DFT (r2SCAN) gives a Zn atom (bonded to 3 O and 1 H; to 4 O without the defect; 2.03 Å from the defect) at an O vacancy holding one H (charge +1; as H on metal; the missing O was bonded to 1 Ga and 3 Zn; nearest metals Ga at 1.8 Å, Zn at 2.0 Å, Zn at 2.3 Å, Zn at 2.8 Å and Ga at 3.4 Å) in amorphous In-Ga-Zn oxide (In:Ga:Zn = 1:3:6) (remark: such values missed their lab check; a learned potential made the glass) a quadrupole coupling C_Q of ⁶⁷Zn of 37.2 MHz and a field-gradient asymmetry η of 0.67.